## AlHF* → AlH* + F* on Al/Rh-terminated RhAl(110)
harmonic transition-state theory on optB88-vdW//rev-vdW-DF2 results
remark: the same calculation in rev-vdW-DF2 missed its lab check on barriers; a bond is so stretched that an adsorbate may be little more than its pieces
lg(k_fwd/s⁻¹) at 200 °C: -1.0
lg(k_fwd/s⁻¹) at 300 °C: 1.4
lg(k_fwd/s⁻¹) at 400 °C: 3.0

## splitting of SiCl₃CH₃* into co-products CH₃* and SiCl₃* on the (110) face of molybdenum
harmonic transition-state theory on optB88-vdW//rev-vdW-DF2 results
remark: the same calculation in rev-vdW-DF2 missed its lab check on barriers; the path may rise further; only an estimate, as no saddle converged; further bonds break past the saddle
lg(k_fwd/s⁻¹) at 200 °C: 10.5
lg(k_fwd/s⁻¹) at 300 °C: 10.7
lg(k_fwd/s⁻¹) at 400 °C: 10.9
log10(k_rev/s⁻¹) at 300 °C, per site at unit coverages: -2.2
log10 γ at 300 °C, γ = reaction probability per gas-surface collision: -0.1

## the reaction cyclo[C(CH3)(SiH2)CHCHCHCH]* → (MeCp)* + SiH2* on Sc/Si-terminated ScSi(010) (axes c < a < b)
harmonic transition-state theory on optB88-vdW//rev-vdW-DF2 results
remark: the same calculation in rev-vdW-DF2 missed its lab check on barriers; the program warned about an electronic state
lg(k_fwd/s⁻¹) at 200 °C: 9.3
lg(k_fwd/s⁻¹) at 300 °C: 10.0
lg(k_fwd/s⁻¹) at 400 °C: 10.5
log10(k_rev/s⁻¹) at 300 °C, per site at unit coverages: -0.6

## dissociation of adsorbed H₂ into 2 adsorbed H atoms on Rh(111) at a H precoverage of 13.9 nm⁻², 1.01 nm² of surface per periodic cell
harmonic transition-state theory on r²SCAN+rVV10//rev-vdW-DF2 results
remark: the same calculation in rev-vdW-DF2 missed its lab check on clean surfaces' barriers; the saddle is mainly another motion than the bond's breaking; the slab's lower magnetic state isn't used
lg(k_fwd/s⁻¹) at 200 °C: 12.7
lg(k_fwd/s⁻¹) at 300 °C: 12.7
lg(k_fwd/s⁻¹) at 400 °C: 12.7
log10(k_rev/s⁻¹) at 300 °C, per site at unit coverages: 6.5
log10 of the reactive sticking coefficient at 300 °C, neglecting site blocking by the layer: 0.0

## splitting of chemisorbed SiH₂Cl into adsorbed SiH₂ and a chlorine adatom on Si-terminated Mo₃Si(110)
harmonic transition-state theory on r²SCAN+rVV10//rev-vdW-DF2 results
remark: the same calculation in rev-vdW-DF2 missed its lab check on barriers
lg(k_fwd/s⁻¹) at 200 °C: 11.2
lg(k_fwd/s⁻¹) at 300 °C: 11.4
lg(k_fwd/s⁻¹) at 400 °C: 11.6
log10(k_rev/s⁻¹) at 300 °C, per site at unit coverages: 10.5

## the reaction MoOCl2* → MoCl2* + O* on Si-terminated Mo5Si3(110)
harmonic transition-state theory on optB88-vdW//rev-vdW-DF2 results
remark: the same calculation in rev-vdW-DF2 missed its lab check on barriers
lg(k_fwd/s⁻¹) at 200 °C: 4.8
lg(k_fwd/s⁻¹) at 300 °C: 6.3
lg(k_fwd/s⁻¹) at 400 °C: 7.3
log10(k_rev/s⁻¹) at 300 °C, per site at unit coverages: 0.3

## reaction Mo(HN(CH3)2)(N(CH3)2)(NH2)* → Mo(N(CH3)2)(NH2)* + HN(CH3)2* on Mo/N-terminated β-Mo2N(001)
harmonic transition-state theory on rev-vdW-DF2 results
remark: this method missed its lab check on barriers; only an estimate, as no saddle converged
lg(k_fwd/s⁻¹) at 200 °C: 5.8
lg(k_fwd/s⁻¹) at 300 °C: 7.2
lg(k_fwd/s⁻¹) at 400 °C: 8.2
log10(k_rev/s⁻¹) at 300 °C, per site at unit coverages: 5.2

## CH₂CH* → CH₂C* + H* on the Si-terminated tetragonal WSi₂(112) surface
harmonic transition-state theory on rev-vdW-DF2 results
remark: this method missed its lab check on barriers; the barrier may be too low, as DFT didn't follow the whole path
lg(k_fwd/s⁻¹) at 200 °C: 4.0
lg(k_fwd/s⁻¹) at 300 °C: 5.7
lg(k_fwd/s⁻¹) at 400 °C: 6.8

## surface reaction CH₃NHCH_ads → CH₃NHC_ads + H_ads on single-crystal Ru(0001)
harmonic transition-state theory on RPBE//rev-vdW-DF2 results
lg(k_fwd/s⁻¹) at 200 °C: 13.0
lg(k_fwd/s⁻¹) at 300 °C: 13.0
lg(k_fwd/s⁻¹) at 400 °C: 13.1
log10(k_rev/s⁻¹) at 300 °C, per site at unit coverages: 6.6

## the reaction AlCpI2* → AlI2* + (Cp)* on Al-terminated γ-TiAl(110)
harmonic transition-state theory on optB88-vdW//rev-vdW-DF2 results
remark: the same calculation in rev-vdW-DF2 missed its lab check on barriers; no saddle was found on the path
lg(k_fwd/s⁻¹) at 200 °C: 7.0
lg(k_fwd/s⁻¹) at 300 °C: 8.3
lg(k_fwd/s⁻¹) at 400 °C: 9.2
log10(k_rev/s⁻¹) at 300 °C, per site at unit coverages: 5.8
log10 γ at 300 °C, γ = reaction probability per gas-surface collision: 0.0

## elementary step *MoO₂Cl₂ → *MoO₂Cl + *Cl on tetragonal-phase MoSi₂(110) with mixed Mo/Si termination
harmonic transition-state theory on RPBE//rev-vdW-DF2 results
remark: it probably has a faster way to split
lg(k_fwd/s⁻¹) at 200 °C: 10.5
lg(k_fwd/s⁻¹) at 300 °C: 10.9
lg(k_fwd/s⁻¹) at 400 °C: 11.3
log10(k_rev/s⁻¹) at 300 °C, per site at unit coverages: 9.0
log10 γ at 300 °C, γ = reaction probability per gas-surface collision: 0.0

## reaction Al(CH3CH(CH3)O)(N(CH3)2)* → Al(N(CH3)2)* + CH3CH(CH3)O* on Al-terminated Al3Ti(110)
harmonic transition-state theory on optB88-vdW//rev-vdW-DF2 results
remark: the same calculation in rev-vdW-DF2 missed its lab check on barriers
lg(k_fwd/s⁻¹) at 200 °C: 2.3
lg(k_fwd/s⁻¹) at 300 °C: 4.1
lg(k_fwd/s⁻¹) at 400 °C: 5.4
log10(k_rev/s⁻¹) at 300 °C, per site at unit coverages: 10.0

## CH₃CH(CH₃)NC(CH₃)NC(CH₂)CH₃* → CH₃CH(CH₃)NC(CH₃)NC(CH)CH₃* + H* on Co/Si-terminated CoSi(100)
harmonic transition-state theory on rev-vdW-DF2 results
remark: this method missed its lab check on barriers
lg(k_fwd/s⁻¹) at 200 °C: 1.4
lg(k_fwd/s⁻¹) at 300 °C: 3.6
lg(k_fwd/s⁻¹) at 400 °C: 5.1
log10(k_rev/s⁻¹) at 300 °C, per site at unit coverages: 12.3

## splitting of chemisorbed NbBr₂ into adsorbed NbBr and a bromine adatom on Si-terminated NbSi₂(10-12)
harmonic transition-state theory on rev-vdW-DF2 results
remark: this method missed its lab check on barriers; the surface itself rearranges
lg(k_fwd/s⁻¹) at 200 °C: 9.0
lg(k_fwd/s⁻¹) at 300 °C: 9.7
lg(k_fwd/s⁻¹) at 400 °C: 10.2

## surface reaction CH₂C(O)O_ads → CHC(O)O_ads + H_ads on single-crystal Ir(211)
harmonic transition-state theory on r²SCAN+rVV10//rev-vdW-DF2 results
remark: the same calculation in rev-vdW-DF2 missed its lab check on barriers
lg(k_fwd/s⁻¹) at 200 °C: 7.2
lg(k_fwd/s⁻¹) at 300 °C: 8.4
lg(k_fwd/s⁻¹) at 400 °C: 9.2
log10(k_rev/s⁻¹) at 300 °C, per site at unit coverages: 4.5

## CH₂CO* dissociation to CH₂* + CO* on CoSi₂(111)-Si
harmonic transition-state theory on optB88-vdW//rev-vdW-DF2 results
remark: the same calculation in rev-vdW-DF2 missed its lab check on barriers
lg(k_fwd/s⁻¹) at 200 °C: 2.8
lg(k_fwd/s⁻¹) at 300 °C: 4.8
lg(k_fwd/s⁻¹) at 400 °C: 6.1
log10(k_rev/s⁻¹) at 300 °C, per site at unit coverages: 1.9
log10 γ at 300 °C, γ = reaction probability per gas-surface collision: -0.2

## splitting of chemisorbed CH₃OH into adsorbed CH₃O and a hydrogen adatom on Al-terminated Al₃Ta(110)
harmonic transition-state theory on optB88-vdW//rev-vdW-DF2 results
remark: the same calculation in rev-vdW-DF2 missed its lab check on barriers
lg(k_fwd/s⁻¹) at 200 °C: 9.4
lg(k_fwd/s⁻¹) at 300 °C: 10.0
lg(k_fwd/s⁻¹) at 400 °C: 10.4
log10(k_rev/s⁻¹) at 300 °C, per site at unit coverages: 1.2
log10 γ at 300 °C, γ = reaction probability per gas-surface collision: -0.3

## the reaction Ir(acac)2* → Ir(CH3C(O)CHC(CH2)O)(acac)* + H* on Al/Ir-terminated IrAl(110), acac: acetylacetonate
harmonic transition-state theory on RPBE//rev-vdW-DF2 results
lg(k_fwd/s⁻¹) at 200 °C: 8.7
lg(k_fwd/s⁻¹) at 300 °C: 9.4
lg(k_fwd/s⁻¹) at 400 °C: 9.8
log10(k_rev/s⁻¹) at 300 °C, per site at unit coverages: -1.7

## the reaction Ta(HCl)(NH)Cl3* → Ta(NH)Cl3* + HCl* on N-terminated ε-TaN(10-11)
harmonic transition-state theory on RPBE//rev-vdW-DF2 results
remark: a reactant or product has no intact minimum
lg(k_fwd/s⁻¹) at 200 °C: 13.0
lg(k_fwd/s⁻¹) at 300 °C: 13.1
lg(k_fwd/s⁻¹) at 400 °C: 13.1

## CH₃CH₂CH₃* → CH₃CHCH₃* + H* on N/Ti-terminated TiN(100)
harmonic transition-state theory on rev-vdW-DF2 results
remark: this method missed its lab check on barriers
lg(k_fwd/s⁻¹) at 200 °C: -2.6
lg(k_fwd/s⁻¹) at 300 °C: -0.1
lg(k_fwd/s⁻¹) at 400 °C: 1.6
log10(k_rev/s⁻¹) at 300 °C, per site at unit coverages: 8.9
log10 γ at 300 °C, γ = reaction probability per gas-surface collision: -12.7

## reaction of Co(tmeda)Cl₂* with AlH₃* to form Co(tmeda)Cl* and AlH₃Cl* on Al/Co-terminated CoAl(110), tmeda: tetramethylethylenediamine
harmonic transition-state theory on rev-vdW-DF2 results
remark: this method missed its lab check on barriers; only an estimate, as no saddle converged; further bonds break past the saddle
log10 of the forward reaction rate per site in s⁻¹ at unit coverages and 200 °C: 10.7
log10 of the forward reaction rate per site in s⁻¹ at unit coverages and 300 °C: 10.9
log10 of the forward reaction rate per site in s⁻¹ at unit coverages and 400 °C: 11.1
log10(k_rev/s⁻¹) at 300 °C, per site at unit coverages: 4.8

## CH₃N* → CH₃* + N* on Si/Ti-terminated Ti₅Si₃(0001)
harmonic transition-state theory on RPBE//rev-vdW-DF2 results
remark: the program warned about an electronic state
lg(k_fwd/s⁻¹) at 200 °C: -0.2
lg(k_fwd/s⁻¹) at 300 °C: 2.3
lg(k_fwd/s⁻¹) at 400 °C: 4.1

## surface reaction CCCH₂O_ads → CH₂CC_ads + O_ads on single-crystal Cu(111)
harmonic transition-state theory on rev-vdW-DF2 results
remark: this method missed its lab check on barriers
lg(k_fwd/s⁻¹) at 200 °C: 5.4
lg(k_fwd/s⁻¹) at 300 °C: 6.8
lg(k_fwd/s⁻¹) at 400 °C: 7.8
log10(k_rev/s⁻¹) at 300 °C, per site at unit coverages: 8.2

## cyclo[CH(SiI₃)CHCHCHCH](ads) → cyclo[CH(SiI₂)CHCHCHCH](ads) + I(ads) on the Si-terminated (111) surface of C54-TiSi₂
harmonic transition-state theory on optB88-vdW//rev-vdW-DF2 results
remark: the same calculation in rev-vdW-DF2 missed its lab check on barriers; the barrier may be too low, as DFT didn't follow the whole path
lg(k_fwd/s⁻¹) at 200 °C: 7.0
lg(k_fwd/s⁻¹) at 300 °C: 8.3
lg(k_fwd/s⁻¹) at 400 °C: 9.2
log10(k_rev/s⁻¹) at 300 °C, per site at unit coverages: -1.4
log10 γ at 300 °C, γ = reaction probability per gas-surface collision: -2.0

## reaction Al(acac)* → Al* + acac* on Al-terminated θ-CuAl2(001), acac: acetylacetonate
harmonic transition-state theory on r²SCAN+rVV10//rev-vdW-DF2 results
remark: the same calculation in rev-vdW-DF2 missed its lab check on barriers; the surface itself rearranges; DFT didn't follow the whole path
lg(k_fwd/s⁻¹) at 200 °C: 5.2
lg(k_fwd/s⁻¹) at 300 °C: 6.6
lg(k_fwd/s⁻¹) at 400 °C: 7.6
log10(k_rev/s⁻¹) at 300 °C, per site at unit coverages: 2.6

## surface step CH₂NH(ads) → CH₂(ads) + NH(ads) on CsCl-structured RuSi(110) with mixed Ru/Si termination
harmonic transition-state theory on RPBE//rev-vdW-DF2 results
lg(k_fwd/s⁻¹) at 200 °C: -1.4
lg(k_fwd/s⁻¹) at 300 °C: 1.3
lg(k_fwd/s⁻¹) at 400 °C: 3.1
log10(k_rev/s⁻¹) at 300 °C, per site at unit coverages: 2.5
log10 γ at 300 °C, γ = reaction probability per gas-surface collision: -14.0

## reaction Ni(acac)* → Ni* + acac* on Al/Ni-terminated NiAl(110), acac: acetylacetonate
harmonic transition-state theory on r²SCAN+rVV10//rev-vdW-DF2 results
remark: the same calculation in rev-vdW-DF2 missed its lab check on barriers
lg(k_fwd/s⁻¹) at 200 °C: 2.3
lg(k_fwd/s⁻¹) at 300 °C: 4.2
lg(k_fwd/s⁻¹) at 400 °C: 5.5
log10(k_rev/s⁻¹) at 300 °C, per site at unit coverages: 9.2

## SiFCH₃* → CH₃* + SiF* over the Si-terminated (011) facet of RhSi (MnP-type structure, b < a < c)
harmonic transition-state theory on optB88-vdW//rev-vdW-DF2 results
remark: the same calculation in rev-vdW-DF2 missed its lab check on barriers
lg(k_fwd/s⁻¹) at 200 °C: 3.2
lg(k_fwd/s⁻¹) at 300 °C: 4.9
lg(k_fwd/s⁻¹) at 400 °C: 6.1
log10(k_rev/s⁻¹) at 300 °C, per site at unit coverages: 5.4

## SiCl₃CH₂CHCH₂* fragmentation step giving CH₂CHCH₂* + SiCl₃* on a NiSi(111) slab with an Ni/Si mixed termination
harmonic transition-state theory on RPBE//rev-vdW-DF2 results
remark: only an estimate, as no saddle converged
lg(k_fwd/s⁻¹) at 200 °C: -12.3
lg(k_fwd/s⁻¹) at 300 °C: -7.7
lg(k_fwd/s⁻¹) at 400 °C: -4.4
log10(k_rev/s⁻¹) at 300 °C, per site at unit coverages: -15.0
log10 γ at 300 °C, γ = reaction probability per gas-surface collision: -22.4

## surface reaction SiF₃N(CH₃)₂* → SiF₂N(CH₃)₂* + F* on the Si-terminated IrSi(011) surface (axes b < a < c)
harmonic transition-state theory on optB88-vdW//rev-vdW-DF2 results
remark: the same calculation in rev-vdW-DF2 missed its lab check on barriers; the saddle is mainly another motion than the bond's breaking
lg(k_fwd/s⁻¹) at 200 °C: 10.1
lg(k_fwd/s⁻¹) at 300 °C: 10.4
lg(k_fwd/s⁻¹) at 400 °C: 10.7
log10(k_rev/s⁻¹) at 300 °C, per site at unit coverages: -2.7
log10 γ at 300 °C, γ = reaction probability per gas-surface collision: -0.1

## CH₃CH₂CH₂* → CH₃CHCH₂* + H* on Al/Sc-terminated Al₃Sc(111)
harmonic transition-state theory on RPBE//rev-vdW-DF2 results
lg(k_fwd/s⁻¹) at 200 °C: 6.4
lg(k_fwd/s⁻¹) at 300 °C: 7.7
lg(k_fwd/s⁻¹) at 400 °C: 8.6
log10(k_rev/s⁻¹) at 300 °C, per site at unit coverages: 9.6